First-principles data

With transition-state theory on r2SCAN+rVV10, we obtain for the reaction O-Mn(iPr-amd)* + N2H4 → O-Mn(NHNH2)* + HiPr-amd (co-reactant's ligand exchange; following O-H* + Mn(iPr-amd)2 → O-Mn(iPr-amd)* + HiPr-amd; the grafted Mn is bonded to one O and one OH of the surface; iPr-amd = N,N'-diisopropylacetamidinato) on hydroxylated α-cristobalite SiO2(101) with 4.9 single silanols per nm² (A = 1.63 nm² per surface cell) (remark: this method missed its lab check on barriers; a barrierless path may exist; a lower path may exist; the products lie above the transition state) a log₁₀ of the rate of crossing the barrier from the gas, per free site, in s⁻¹, at p = 1 Torr and T = 400 °C of 4.5, a lg(k/s⁻¹), adsorbed state → TS, at 100 °C of 4.8, a lg(k/s⁻¹), adsorbed state → TS, at 200 °C of 6.4, a lg(k/s⁻¹), adsorbed state → TS, at 300 °C of 7.5 and a lg(k/s⁻¹), adsorbed state → TS, at 400 °C of 8.3.
With transition-state theory on rev-vdW-DF2//r2SCAN+rVV10, we obtain for the reaction SiH2Br2(g) → SiH2Br* + Br* (dissociative adsorption) at the two atoms of one dimer (bare Ge and bare Ge) on 2×1-reconstructed Ge(001), otherwise H-terminated (A = 2.56 nm² per surface cell) (remark: r2SCAN+rVV10 missed its lab check on barriers; a barrierless path may exist) a log₁₀ of the rate of crossing the barrier from the gas, per free site, in s⁻¹, at p = 1 Torr and T = 300 °C of 1.3, a log₁₀ of the rate of crossing the barrier from the gas, per free site, in s⁻¹, at p = 1 Torr and T = 400 °C of 1.2, a log₁₀ of the rate of crossing the barrier from the gas, per free site, in s⁻¹, at p = 1 Torr and T = 500 °C of 1.2, a lg(k/s⁻¹), adsorbed state → TS, at 300 °C of 9.6, a lg(k/s⁻¹), adsorbed state → TS, at 400 °C of 9.9 and a lg(k/s⁻¹), adsorbed state → TS, at 500 °C of 10.1.
With transition-state theory on HSE06-D3(BJ)//r2SCAN+rVV10, we obtain for the reaction SiH3Cl(g) → SiH2Cl* + H* (dissociative adsorption) at the two atoms of the upper terrace's last dimer (bare Si and bare Si) on stepped Si(001)-(2×1) with rebonded SB steps, H-terminated except at the reaction site (A = 4.73 nm² per surface cell) (remark: r2SCAN+rVV10 missed its lab check on barriers) a log₁₀ of the rate of crossing the barrier from the gas, per free site, in s⁻¹, at p = 1 Torr and T = 400 °C of 2.4, a log₁₀ of the rate of crossing the barrier from the gas, per free site, in s⁻¹, at p = 1 Torr and T = 600 °C of 2.3, a log₁₀ of the rate of crossing the barrier from the gas, per free site, in s⁻¹, at p = 1 Torr and T = 800 °C of 2.3, a log₁₀ of the rate of crossing the barrier from the gas, per free site, in s⁻¹, at p = 1 Torr and T = 1000 °C of 2.3, a lg(k/s⁻¹), adsorbed state → TS, at 400 °C of 9.1 and a lg(k/s⁻¹), adsorbed state → TS, at 600 °C of 9.5.